DFT results

Within HSE06 hybrid DFT, Pb4S3Se (R-3m) (-3% biaxial strain in the (0001) plane) (remark: doubtful: it includes the strain energy of another functional's geometry) is found to have an elastic strain energy of 23.34 meV atom⁻¹.